## ScAuS2 [R-3m, rhombohedral]
AM05 results
remark: doubtful
effective mass of electrons: 0.57 m0